Simulation summary

Formula, Case, Method, Remark, Result
"amorphous multicomponent oxide with In, Ga and Zn cations in a mole ratio of 2:3:1", "O atom (neighbours Zn at 1.87 Å (which has 3 O), In at 2.15 Å (5 O), In at 2.20 Å (6 O); 2.97 Å from the defect) at an O vacancy with one H 3.0 Å away (charge 0; as H on metal; the missing O was bonded to 2 Ga and 1 Zn; the metals nearest to the vacant site are Zn at 2.1 Å, In at 2.1 Å, In at 2.5 Å, Ga at 3.2 Å and Ga at 3.6 Å)", HSE06 on r2SCAN geometries, a learned potential made the glass; this form is never the stable one in HSE06, site-projected s spin magnetisation (PAW sphere) 0.010 electrons; on-site p spin magnetisation within the PAW radius 0.086 electrons
amorphous Ga-Zn-O with Ga:Zn = 1:2, "H atom (neighbours Ga at 1.62 Å (which has 3 O), Zn at 1.82 Å (3 O); nearest O at 2.81 and 2.84 Å) at an O vacancy holding one H (charge 0; as H on metal; the missing O was bonded to 1 Ga and 3 Zn; nearest metals Ga at 1.7 Å, Zn at 2.0 Å, Zn at 2.8 Å, Zn at 3.1 Å and Ga at 3.5 Å)", HSE06 on r2SCAN geometries, a learned potential made the glass; the structure isn't a minimum in HSE06; it may ionize in a larger cell; this form is never the stable one in HSE06, site-projected s spin magnetisation (PAW sphere) 0.001 electrons
amorphous InGaZnO4 of low density (5.24 g/cm³), "O atom (neighbours Ga at 1.98 Å (which has 5 O), Ga at 2.05 Å (4 O), In at 2.08 Å (3 O); 2.33 Å from the defect) at an O vacancy with one H 2.5 Å away (charge 0; as H on metal; the missing O was bonded to 1 In, 1 Ga and 1 Zn; the metals nearest to the vacant site are In at 2.0 Å, Zn at 2.2 Å, In at 2.6 Å, Ga at 3.1 Å and Zn at 3.1 Å)", r²SCAN, a learned potential made the glass; this form is never the stable one in HSE06, site-projected s spin magnetisation (PAW sphere) 0.002 electrons; on-site p spin magnetisation within the PAW radius 0.058 electrons
Ga2O3 in the amorphous state, "Ga atom (neighbours O at 1.83, 1.83, 1.86 and 1.88 Å; nearest metal Ga at 2.82 Å; 4.97 Å from the defect) at an O vacancy holding one H (charge 0; as H on metal; the missing O was bonded to 3 Ga; nearest metals Ga at 1.9 Å, Ga at 2.1 Å, Ga at 2.3 Å, Ga at 3.1 Å and Ga at 3.1 Å)", HSE06 on r2SCAN geometries, a learned potential made the glass; this form is never the stable one in HSE06, site-projected s spin magnetisation (PAW sphere) 0.005 electrons; on-site p spin magnetisation within the PAW radius 0.004 electrons; d contribution to the atomic spin moment inside the PAW sphere 0.001 electrons
"amorphous multicomponent oxide with In, Ga and Zn cations in a mole ratio of 5:1:6", "In atom (neighbours O at 2.06, 2.10, 2.16, 2.23 and 2.37 Å; nearest metal Zn at 3.14 Å; 4.61 Å from the defect) at an O vacancy (charge +1; the missing O was bonded to 2 In and 2 Zn; nearest metals Zn at 2.1 Å, In at 2.1 Å, Zn at 2.2 Å, In at 2.3 Å and Ga at 3.7 Å)", LAK on r2SCAN geometries, a learned potential made the glass; the structure isn't a minimum in HSE06; it may ionize in a larger cell; this form is never the stable one in HSE06, site-projected s spin magnetisation (PAW sphere) 0.005 electrons; on-site p spin magnetisation within the PAW radius 0.002 electrons; d contribution to the atomic spin moment inside the PAW sphere 0.000 electrons
amorphous Ga-Zn oxide (Ga:Zn = 5:1), "O atom (neighbours Ga at 1.84 Å (which has 4 O), Ga at 1.86 Å (3 O), Zn at 2.00 Å (4 O); 2.42 Å from the defect) at an O vacancy holding one H (charge 0; as H on metal; the missing O was bonded to 2 Ga and 1 Zn; nearest metals Ga at 1.8 Å, Zn at 2.0 Å, Ga at 2.2 Å, Ga at 2.6 Å and Ga at 2.8 Å)", r²SCAN, a learned potential made the glass; it may ionize in a larger cell; this form is never the stable one in HSE06, site-projected s spin magnetisation (PAW sphere) 0.005 electrons; on-site p spin magnetisation within the PAW radius 0.045 electrons
amorphous In-Ga-O with In:Ga = 1:1, "In atom (neighbours O at 2.15, 2.15, 2.16, 2.19, 2.25 and 2.27 Å; nearest metal Ga at 3.24 Å; 3.62 Å from the defect) at an O vacancy with one H 3.4 Å away (charge 0; as H on metal; the missing O was bonded to 3 In and 1 Ga; the metals nearest to the vacant site are In at 1.6 Å, Ga at 2.2 Å, In at 2.3 Å, In at 3.3 Å and Ga at 3.6 Å)", HSE06 on r2SCAN geometries, a learned potential made the glass; this form is never the stable one in HSE06, site-projected s spin magnetisation (PAW sphere) 0.001 electrons; on-site p spin magnetisation within the PAW radius 0.001 electrons; d contribution to the atomic spin moment inside the PAW sphere 0.001 electrons
amorphous In-Zn oxide (In:Zn = 1:5), "O atom (neighbours Zn at 1.97 Å (which has 3 O), Zn at 1.97 Å (4 O), In at 2.21 Å (6 O), Zn at 2.23 Å (5 O); 3.24 Å from the defect) at an O vacancy with one H 2.1 Å away (charge 0; as H on metal; the missing O was bonded to 4 Zn; the metals nearest to the vacant site are Zn at 1.9 Å, Zn at 2.0 Å, Zn at 2.1 Å, Zn at 2.4 Å and Zn at 2.7 Å)", HSE06 on r2SCAN geometries, a learned potential made the glass; it may ionize in a larger cell; this form is never the stable one in HSE06, site-projected s spin magnetisation (PAW sphere) 0.004 electrons; on-site p spin magnetisation within the PAW radius 0.029 electrons